DFT results

LDA gives a PtNi3Cu2Al4(11-20) slab (P3m1, #156) (6.0 Å film) (remark: doubtful: it includes the strain energy of another functional's geometry) a surface energy γ of 1.97 J/m². PET-OMat-S (machine-learned potential) gives an Au3Ag(11-20) slab (P-6m2, #187) (4.3 Å film) a surface energy γ of 0.86 J/m². r2SCAN+SOC gives a Lu2Pt(010) slab (Pnma, #62) (6.9 Å film) (remark: doubtful: it includes the strain energy of another functional's geometry) a surface energy γ of 1.38 J/m². rev-vdW-DF2 predicts that a MgGa(11-20) slab (P-6m2, #187) (6.3 Å film) (remark: doubtful: it includes the strain energy of another functional's geometry) has a surface energy γ of 0.72 J/m². r2SCAN+D3(BJ) gives an AlBP2(100) slab (Pmn21, #31) (12.1 Å film) a surface energy γ of 0.77 J/m². LDA predicts that a LaCo2Zn5(010) slab (Immm, #71) (10.8 Å film) (remark: doubtful: it includes the strain energy of another functional's geometry) has a surface energy γ of 1.46 J/m². GGA-PBEsol predicts that the (001) surface of NiAu8 (I4/mmm) (4.0 Å film) has a surface energy γ of 1.33 J/m². HSE predicts that a Sc3Au2Cu(101) slab (P4/mmm, #123) (6.3 Å film) (remark: doubtful: it includes the strain energy of another functional's geometry) has a surface energy γ of 1.54 J/m². r²SCAN gives a Pd2Se3(0001) slab (R-3c, #167) (10.9 Å film) a surface energy γ of 0.16 J/m². GAM predicts that the (010) surface of ZrCuGa (Pnma) (8.3 Å film) (remark: doubtful: it includes the strain energy of another functional's geometry) has a surface energy γ of 1.86 J/m². r2SCAN+rVV10 predicts that the (001) surface of Co3Ni (Pmmn) (12.8 Å film) has a surface energy γ of 2.77 J/m². Measurements on Ni (Fm-3m) find a mean surface energy of 2.28 J/m² (crystal-vapor). r²SCAN gives a Ni(111) slab (10.0 Å film) (remark: doubtful: it includes the strain energy of another functional's geometry) a surface energy γ of 2.11 J/m². PBEsol+D3(BJ) predicts that the (110) surface of NaCuC2 (P4/mmm) (7.9 Å film) (remark: doubtful: it includes the strain energy of another functional's geometry) has a surface energy γ of 0.36 J/m². HSEsol predicts that a Cu2GeS2Te(100) slab (Imm2, #44) (3.9 Å film) (remark: doubtful: it includes the strain energy of another functional's geometry) has a surface energy γ of 0.34 J/m². LDA gives the (11-20) surface of CdZn2Se3 (P3m1) (8.2 Å film) (remark: doubtful: it includes the strain energy of another functional's geometry) a surface energy γ of 0.44 J/m². r²SCAN gives a MgPb2SSe2(11-20) slab (P3m1, #156) (8.2 Å film) a surface energy γ of 0.28 J/m². SevenNet-l3i5 (machine-learned potential) gives the (110) surface of YSc2InN4 (Imma) (11.5 Å film) a surface energy γ of 0.86 J/m². GGA-PBEsol gives the (100) surface of Zn2InAl2 (I4/mmm) (9.9 Å film) a surface energy γ of 0.98 J/m². GGA-PBEsol gives the (100) surface of DyCu2Si2 (I4/mmm) (3.9 Å film) a surface energy γ of 1.71 J/m². BLYP gives a SrIr2Si2(100) slab (I4/mmm, #139) (4.1 Å film) (remark: doubtful: it includes the strain energy of another functional's geometry) a surface energy γ of 1.24 J/m². HSE gives a BiAsS3(001) slab (Pnma, #62) (19.5 Å film) a surface energy γ of 0.11 J/m². r²SCAN gives a NiCu(10-10) slab (P63/mmc, #194) (4.3 Å film) a surface energy γ of 1.90 J/m². MACE-MPA-0 (machine-learned potential) gives a SrNiO3(001) slab (Pnma, #62) (10.7 Å film) (remark: doubtful) a surface energy γ of 1.01 J/m². GGA-PBEsol predicts that a PtAgBi6(11-20) slab (R-3, #148) (3.5 Å film) has a surface energy γ of 0.53 J/m². r2SCAN+rVV10 predicts that a Ca2RuSi2(001) slab (C2/m, #12) (8.8 Å film) has a surface energy γ of 1.09 J/m². SCAN+rVV10 predicts that a Pt2Cu(001) slab (I4/mmm, #139) (5.6 Å film) (remark: doubtful: it includes the strain energy of another functional's geometry) has a surface energy γ of 2.43 J/m². SevenNet-l3i5 (machine-learned potential) gives a Fe4Ge(110) slab (I4/m, #87) (13.1 Å film) a surface energy γ of 2.23 J/m². EAM (force field) predicts that a TiTaW(11-20) slab (P3m1, #156) (4.5 Å film) has a surface energy γ of 1.86 J/m². HSE gives a Ti2NiZn5(100) slab (I4/mmm, #139) (7.7 Å film) (remark: doubtful: it includes the strain energy of another functional's geometry) a surface energy γ of 1.31 J/m². r²SCAN predicts that a BaAgGa3(100) slab (I4mm, #107) (6.7 Å film) has a surface energy γ of 0.77 J/m². HSE gives a NiBi4(100) slab (P4/nbm, #125) (13.0 Å film) (remark: doubtful: it includes the strain energy of another functional's geometry) a surface energy γ of 0.34 J/m². LDA (VWN) predicts that a MgRh2Si(110) slab (Fm-3m, #225) (10.5 Å film) (remark: doubtful: it includes the strain energy of another functional's geometry) has a surface energy γ of 1.67 J/m².